DFT results

Within DSH, Gd2CN2O2 in P-3m1, #164 is found to have a maximum local spin moment of 6.926 Bohr magnetons.

Within AK13, CuGe2O5 in P-1, #2 is found to have a maximum local spin moment of 0.675 Bohr magnetons.

Within LDA+U, MnRe2O8 in P-3m1 (remark: not the ground state) is found to have a maximum local spin moment of 4.548 Bohr magnetons.

Within HSE03, In2MnS2Se2 in C2, #5 (up-up-down spin configuration) is found to have a maximum local spin moment of 4.417 Bohr magnetons and a ΔE vs. the calculation with initially parallel spins of -2.763 meV per Mn atom.

Within DFT-LDA, CuCr2Te4 in Fd-3m (spins tetrahedral) is found to have a maximum local spin moment of 2.593 Bohr magnetons and a ΔE relative to the FM-initialised state of 83.98 meV per Cr atom. In the lab, CuCr2Te4 (spinel, Fd-3m) shows an ordered moment of 1.982 μB (for Cr, 298 K, B site).

MnTl2SiS4 in I-42m, #121 (same cell size and shape as Tl2MnSiSe4) was studied in WC, where its maximum local spin moment equals 4.186 Bohr magnetons.

vanadium monotelluride (VTe) in Cmcm, #63 was studied in WC, where its maximum local spin moment equals 1.851 Bohr magnetons.

NbNiBa4O8 in Cmmm, #65 was studied in GGA-PBEsol, where its maximum local spin moment equals 0.798 Bohr magnetons.

Within sX-LDA, oxygen (O) in P4_2/mnm, #136 (P = 4 GPa) is found to have a maximum local spin moment of 0.891 Bohr magnetons.

FeK2Se2O6 in R-3m, #166 was studied in B3LYP, where its maximum local spin moment equals 3.678 Bohr magnetons.

Within GGA-PBEsol, SnPt2Cr in Fm-3m, #225 (remark: not the ground state) is found to have a maximum local spin moment of 3.306 Bohr magnetons.

In2MnZnF6 in Fm-3m (-3% uniaxial strain along [110]) was studied in N12, where its maximum local spin moment equals 4.513 Bohr magnetons.